silicon–carbon bond cleavage by HF under aqueous conditions for SiC or SiCO modeled as the cluster Si(CH2SiH3)2F-CH2SiH3, 1 M etchant, 3 more waters treated explicitly, associative channel
functional: ωB97M-V/C-PCM//B3LYP-D4
remark: this method missed its lab check; in ωB97M-V/SMD it lies below a neighboring minimum, so is no barrier from that side
Gibbs energy of the first transition state relative to the separated reactants (Si-F forms and 2 H transfers, 25 °C): 75.3 kJ/mol

Si-H oxidation of SiF3-H by HO2⁻(aq), 3 extra explicit H2O, [etchant] = 1 M, multistep oxidation pathway
functional: DLPNO-CCSD(T)/CBS//B3LYP-D4 plus ωB97M-V/SMD solvation
remark: this method missed its lab check; no saddle was found, so a constrained structure stands in for it; in ωB97M-V/SMD it lies below a neighboring minimum, so is no barrier from that side
Gibbs energy of the first transition state relative to the separated reactants (Si-O forms, 25 °C): 13.3 kJ/mol

the aqueous cleavage of the Si-O bond of Si(OSi(OH)3)2(OH)-OSi(OH)3 (a cluster model of SiO2) by OH⁻, 3 further explicit waters, etchant at 1 mol/L, associative path
functional: PBE0-D3(BJ)/SMD//B3LYP-D4
remark: this method missed its lab check; in ωB97M-V/SMD it lies below a neighboring minimum, so is no barrier from that side
Gibbs energy of the first transition state relative to the separated reactants (Si-O forms, 25 °C): 19.7 kJ/mol
Gibbs energy of the second transition state relative to the separated reactants (H transfer, 25 °C): 8.1 kJ/mol

hydrolytic Si–N scission mediated by aqueous NH3 in a Si(NH2)3-NH2 cluster representing silicon nitride, 1 M etchant, 3 more waters treated explicitly, associative channel
functional: PBE0-D3(BJ)/SMD//B3LYP-D4
remark: this method missed its lab check; in ωB97M-V/SMD it lies below a neighboring minimum, so is no barrier from that side
Gibbs energy of the first transition state relative to the separated reactants (Si-O forms and H transfer, 25 °C): 55.4 kJ/mol
Gibbs energy of the second transition state relative to the separated reactants (H transfer, 25 °C): 53.3 kJ/mol

the aqueous oxidation of the Si-H bond of Si(SiH3)(CH3)(OH)-H (a cluster model of silicon with carbon) by H2O2, 3 further explicit waters, etchant at 1 mol/L, multistep oxidation
functional: PBE0-D3(BJ)/SMD//B3LYP-D4
remark: this method missed its lab check; in ωB97M-V/SMD it lies below a neighboring minimum, so is no barrier from that side
Gibbs energy of the first transition state relative to the separated reactants (Si-O forms and 2 H transfers, 25 °C): 85.5 kJ/mol

oxidative attack of HO2⁻ on the Ge–H bond of the germanium model cluster Ge(GeH3)2F-H in water, 3 extra explicit H2O, [etchant] = 1 M, multistep oxidation pathway
functional: ωB97M-V/SMD//B3LYP-D4
remark: this method missed its lab check; no saddle was found, so a constrained structure stands in for it
Gibbs energy of the first transition state relative to the separated reactants (Ge-O forms, 25 °C): 14.7 kJ/mol

aqueous cleavage of the Si-Si bond of SiH-Si at a corner of a ten-atom cage cut from silicon and capped with H, as on a (111) face (a cluster model of silicon) by water, extra explicit H2O: 3, medium: pure water, mechanism: associative
functional: ωB97M-V/C-PCM//B3LYP-D4
remark: this method missed its lab check; in ωB97M-V/SMD it lies below a neighboring minimum, so is no barrier from that side
Gibbs energy of the first transition state relative to the separated reactants (Si-O forms and 2 H transfers, 25 °C): 127.5 kJ/mol
Gibbs energy of the third transition state relative to the separated reactants (2 H transfers, 25 °C): 139.4 kJ/mol

splitting of Zr(OH)2F-OZr(OH)3 (ZrO2 model cluster) at the Zr–O bond by H2O2 (its O–O bond remaining unbroken) under aqueous conditions, 3 additional explicit waters, etchant concentration 1 mol/L, via initial coordination of the entering group to the metal
functional: PBE0-D3(BJ)/SMD//B3LYP-D4
remark: this method missed its lab check; no saddle was found, so a constrained structure stands in for it; includes the metal's uptake of water; the metal may hold too few waters; forms with a further bridge, which can be much lower, were left out
Gibbs energy of the first transition state relative to the separated reactants (Zr-O forms, 25 °C): -22.0 kJ/mol

aqueous reaction of HF with the hydrogen-terminated Si10 cage that cleaves the SiF2-Si bond at an edge site representing the (100) surface, 1 M etchant, 3 more waters treated explicitly, associative channel
functional: LC-ωPBE-D3(BJ)/SMD//B3LYP-D4
remark: this method missed its lab check; in ωB97M-V/SMD it lies below a neighboring minimum, so is no barrier from that side
Gibbs energy of the first transition state relative to the separated reactants (Si-F forms and H transfer, 25 °C): 32.0 kJ/mol

neutral aqueous hydrolysis of Ge(OGeH3)(OH)2–OGeH3 (a cluster mimicking GeO2) at the Ge–O bond, extra explicit H2O: 3, medium: pure water, mechanism: associative
functional: r2SCAN-D4/SMD//B3LYP-D4
remark: this method missed its lab check; in ωB97M-V/SMD it lies below a neighboring minimum, so is no barrier from that side
Gibbs energy of the first transition state relative to the separated reactants (Ge-O forms, 25 °C): 28.5 kJ/mol
Gibbs energy of the second transition state relative to the separated reactants (2 H transfers, 25 °C): 40.1 kJ/mol
Gibbs energy of the third transition state relative to the separated reactants (H transfer, 25 °C): 42.8 kJ/mol

Si–Si bond cleavage by aqueous F⁻ at the (100)-like SiF2-Si edge site of the H-terminated Si10 cage cluster, 1 M etchant, 3 more waters treated explicitly, associative channel
functional: r2SCAN-D4/SMD//B3LYP-D4
remark: this method missed its lab check; no saddle was found, so a constrained structure stands in for it; in ωB97M-V/SMD it lies below a neighboring minimum, so is no barrier from that side
Gibbs energy of the first transition state relative to the separated reactants (Si-F forms, 25 °C): 28.5 kJ/mol

Si-Ge bond breaking by HF2⁻(aq) in SiGe modeled as a Si(GeH3)2F-GeH3 cluster, 1 M etchant, 3 more waters treated explicitly, associative channel
functional: r2SCAN-D4/SMD//B3LYP-D4
remark: this method missed its lab check; no saddle was found, so a constrained structure stands in for it
Gibbs energy of the first transition state relative to the separated reactants (Si-F forms, 25 °C): 38.1 kJ/mol
Gibbs energy of the second transition state relative to the separated reactants (Si-Ge breaks, 25 °C): 63.1 kJ/mol
Gibbs energy of the third transition state relative to the separated reactants (Si-F forms and 2 H transfers, 25 °C): 57.5 kJ/mol

aqueous-phase Ge-O bond scission by HCl in the SiGe oxide model cluster GeF3-OSiH3, associative mechanism, 3 additional explicit waters, preformed etchant complex at 1 mol/L
functional: LC-ωPBE-D3(BJ)/SMD//B3LYP-D4
remark: this method missed its lab check; no saddle was found, so a constrained structure stands in for it; in ωB97M-V/SMD it lies below a neighboring minimum, so is no barrier from that side
Gibbs energy of the first transition state relative to the separated reactants (Ge-Cl forms, 25 °C): 27.7 kJ/mol

aqueous Si-N bond scission in SiF3-NHSiH3 (a cluster representing silicon nitride) by H3PO4 in the presence of H3O⁺, associative mechanism, 3 additional explicit waters, preformed etchant complex at 1 mol/L
functional: r2SCAN-D4/SMD//B3LYP-D4
remark: this method missed its lab check; in ωB97M-V/SMD it lies below a neighboring minimum, so is no barrier from that side
Gibbs energy of the first transition state relative to the separated reactants (Si-O forms, 25 °C): 26.1 kJ/mol

aqueous cleavage of the Si-O bond of Si(CH3)3-OSi(OH)3 (a cluster model of a silylated oxide or low-k film) by HO2⁻ (keeping its O-O bond), 1 M etchant, 3 more waters treated explicitly, associative channel
functional: ωB97M-V/C-PCM//B3LYP-D4
remark: this method missed its lab check; in ωB97M-V/SMD it lies below a neighboring minimum, so is no barrier from that side
Gibbs energy of the first transition state relative to the separated reactants (Si-O forms, 25 °C): 49.6 kJ/mol

the aqueous cleavage of the Si-N bond of Si(OH)3-N(SiH3)2 (a cluster model of silicon nitride) by water, 3 further explicit waters, in pure water, associative path
functional: r2SCAN-D4/SMD//B3LYP-D4
remark: this method missed its lab check; in ωB97M-V/SMD it lies below a neighboring minimum, so is no barrier from that side
Gibbs energy of the first transition state relative to the separated reactants (Si-O forms and 2 H transfers, 25 °C): 78.0 kJ/mol

aqueous Si–O bond hydrolysis in the SiGe oxide cluster model Si(OH)3-OGe(OH)3, extra explicit H2O: 3, medium: pure water, mechanism: associative
functional: ωB97M-V/C-PCM//B3LYP-D4
remark: this method missed its lab check; in ωB97M-V/SMD it lies below a neighboring minimum, so is no barrier from that side
Gibbs energy of the first transition state relative to the separated reactants (Si-O forms, 25 °C): 49.6 kJ/mol
Gibbs energy of the third transition state relative to the separated reactants (H transfer, 25 °C): 65.9 kJ/mol
Gibbs energy of the fourth transition state relative to the separated reactants (Si-O breaks, 25 °C): 57.7 kJ/mol

the aqueous cleavage of the Si-N bond of Si(OH)3-NHSiH3 (a cluster model of silicon nitride) by water (helped by H2SO4), 3 further explicit waters, etchant at 1 mol/L, its parts already together, associative path
functional: ωB97M-V/SMD//B3LYP-D4
remark: this method missed its lab check; in ωB97M-V/SMD it lies below a neighboring minimum, so is no barrier from that side
Gibbs energy of the first transition state relative to the separated reactants (Si-O forms, 25 °C): 19.6 kJ/mol

Ge-O bond breaking by HCl(aq) in GeO2 modeled as a Ge(OH)3-OGe(OH)3 cluster, associative mechanism, 3 additional explicit waters, preformed etchant complex at 1 mol/L
functional: ωB97M-V/SMD//B3LYP-D4
remark: this method missed its lab check; in ωB97M-V/SMD it lies below a neighboring minimum, so is no barrier from that side
Gibbs energy of the first transition state relative to the separated reactants (Ge-Cl forms, 25 °C): 18.3 kJ/mol
Gibbs energy of the second transition state relative to the separated reactants (H transfer, 25 °C): 12.5 kJ/mol

aqueous cleavage of the Si-O bond of Si(OH)3-OSiH3 (a cluster model of SiO2) by water (helped by NH4⁺), 1 M etchant, 3 more waters treated explicitly, associative channel
functional: LC-ωPBE-D3(BJ)/SMD//B3LYP-D4
remark: this method missed its lab check; in ωB97M-V/SMD it lies below a neighboring minimum, so is no barrier from that side
Gibbs energy of the first transition state relative to the separated reactants (Si-O forms and H transfer, 25 °C): 78.3 kJ/mol
Gibbs energy of the second transition state relative to the separated reactants (H transfer, 25 °C): 83.4 kJ/mol
Gibbs energy of the third transition state relative to the separated reactants (Si-O breaks, 25 °C): 84.0 kJ/mol

Ge-H bond cleavage in Ge(SiH3)F2-H (SiGe cluster model) by aqueous HF2⁻, 1 M etchant, 3 more waters treated explicitly, associative channel
functional: r2SCAN-D4/SMD//B3LYP-D4
remark: this method missed its lab check; no saddle was found, so a constrained structure stands in for it
Gibbs energy of the first transition state relative to the separated reactants (Ge-F forms, 25 °C): 12.6 kJ/mol

Ga–N bond cleavage in Ga(OH)2(H2O)-NHGa(OH)2(H2O) (a cluster model of GaN) by Cl⁻ in aqueous solution, 3 additional explicit waters, etchant concentration 1 mol/L, via initial coordination of the entering group to the metal
functional: r2SCAN-D4/SMD//B3LYP-D4
remark: this method missed its lab check; in ωB97M-V/SMD it lies below a neighboring minimum, so is no barrier from that side; includes the metal's uptake of water; the metal may hold too few waters; forms with a further bridge, which can be much lower, were left out
Gibbs energy of the first transition state relative to the separated reactants (Ga-Cl forms and H transfer, 25 °C): -11.0 kJ/mol

cleavage of the Ge-H bond in GeH(GeH3)2-H (Ge cluster model) by aqueous OH⁻, 1 further explicit water, etchant at 1 mol/L, direct path with no adduct
functional: LC-ωPBE-D3(BJ)/SMD//B3LYP-D4
remark: this method missed its lab check; no saddle was found, so a constrained structure stands in for it; with so few waters the separated reactants lie too high, so the etchant seems too reactive
Gibbs energy of the first transition state relative to the separated reactants (Ge-O forms and Ge-H breaks, 25 °C): 104.7 kJ/mol

the aqueous oxidation of the Si-H bond of Si(SiH3)(PH2)(OH)-H (a cluster model of silicon with phosphorus) by H2O2, 3 further explicit waters, etchant at 1 mol/L, multistep oxidation
functional: r2SCAN-D4/SMD//B3LYP-D4
remark: this method missed its lab check; in ωB97M-V/SMD it lies below a neighboring minimum, so is no barrier from that side
Gibbs energy of the first transition state relative to the separated reactants (Si-O forms and H transfer, 25 °C): 56.8 kJ/mol

aqueous cleavage of the Ge-Ge bond of GeH2(GeH3)-GeH3 (a cluster model of germanium) by F⁻ with NH4⁺, direct reaction with 1 M pre-associated etchant without forming an adduct, 3 extra explicit solvent waters
functional: PBE0-D3(BJ)/SMD//B3LYP-D4
remark: this method missed its lab check; no saddle was found, so a constrained structure stands in for it
Gibbs energy of the first transition state relative to the separated reactants (Ge-F forms and Ge-Ge breaks, 25 °C): 144.6 kJ/mol
Gibbs energy of the second transition state relative to the separated reactants (Ge-O forms, 25 °C): 150.5 kJ/mol

aqueous oxidation of the Si-As bond of Si(OH)3-AsH2 (a cluster model of arsenic-doped silicon) by H2O2, 3 extra explicit H2O, [etchant] = 1 M, multistep oxidation pathway
functional: ωB97M-V/C-PCM//B3LYP-D4
remark: this method missed its lab check; in ωB97M-V/SMD it lies below a neighboring minimum, so is no barrier from that side
Gibbs energy of the first transition state relative to the separated reactants (Si-O forms and H transfer, 25 °C): 72.0 kJ/mol
Gibbs energy of the second transition state relative to the separated reactants (H transfer, 25 °C): 71.9 kJ/mol